Simulation summary

Compound; Symmetry; Theory; Calculated E_g [eV]
Cs4PdIBr; I212121; HSE; 1.61